Simulation summary

At the HSE level, triclinic LuSc2CuO6 (No. 2) shows a calculated energy gap of 2.02 eV.